Q: What does DFT (r2SCAN) give for the (0001) surface plane of GdNiP [P6₃/mmc, #194] (a half-occupied layer of Gd termination above NiP, pattern: 2 of 2 that end so)?
A: The work function is 2.87 eV.

Q: What does DFT (r2SCAN) give for the (210) surface plane of NbVP [Pnma, #62] (P termination above Nb)?
A: The work function is 4.31 eV.

Q: What does DFT (r2SCAN) give for the (100) surface plane of A15 Nb₃In (a half-occupied layer of Nb termination above Nb₂In)?
A: The work function is 3.92 eV.

Task: estimate the DFT (r2SCAN) result for the (101̄1) surface plane of Ti₂FeRhSb₂ [R3m, #160] (a half-occupied layer of Rh termination above Ti).
Answer: work function 3.41 eV

Q: What does DFT (r2SCAN) give for the (101̄1) surface plane of Sc₃N₂ [P3̄m1, #164] (Sc termination above N)?
A: The work function is 3.02 eV.

Q: What does DFT (r2SCAN) give for the (001) surface plane of SrZn₂Ge₂ [I4/mmm, #139] (a half-occupied layer of Sr termination above Ge)?
A: The work function is 2.95 eV.

Q: What does DFT (r2SCAN) give for the (001) surface of Y6C2PSe3 [C2/m] (ending in Y over Se)?
A: The work function is 3.49 eV.

Q: What does DFT (r2SCAN) give for the (101̄0) surface plane of TbPt₂Sn [P6₃/mmc, #194] (TbPt₂ termination above TbPt₂)?
A: The work function is 3.66 eV.

Q: What does DFT (r2SCAN) give for the (010) surface plane of Gd₂Ni₂In [Cmmm, #65] (a half-occupied layer of In termination above Gd)?
A: The work function is 3.74 eV.

Q: What does DFT (r2SCAN) give for the (10-10) surface of CaGaSn [P63/mmc] (ending in half a plane of Ca over GaSn)?
A: The work function is 3.27 eV.

Task: estimate the DFT (r2SCAN) result for the (101̄1) surface plane of Mn₃V(PO₄)₆ [R3, #146] (O (out of PO) termination above Mn, P (out of PO) and O) (remark: The work function lies outside the usual range, so it may be wrong).
Answer: work function 7.81 eV

Task: estimate the DFT (r2SCAN) result for the (011̄2) surface plane of Y₂Co₃Ni [R3̄m, #166] (2 Co termination above Y).
Answer: work function 3.71 eV

Task: estimate the DFT (r2SCAN) result for the (110) surface plane of Mo₂Si [I4/mcm, #140] (a half-occupied layer of Mo termination above 2 Mo).
Answer: work function 4.37 eV

Q: What does DFT (r2SCAN) give for the (001) surface plane of LaSnO [P4/nmm, #129] (La termination above 2 O)?
A: The work function is 3.51 eV.

Q: What does DFT (r2SCAN) give for the (101) surface plane of Sm₂BiO₂ [I4/mmm, #139] (a half-occupied layer of Bi termination above O)?
A: The work function is 3.88 eV.

Task: estimate the DFT (r2SCAN) result for the (001) surface of CrB-type NbB [Cmcm] (ending in NbB over NbB).
Answer: work function 3.41 eV
Measurements on NbB (Cmcm) find a work function of 3.61 eV (298 K).